PBEsol predicts that the (001) surface of Pd (space group Fm-3m) (17.7 Å film) has a work function φ of 5.15 eV. When Pd (fcc, Fm-3m) is measured, the work function is 4.97 eV (photoelectric).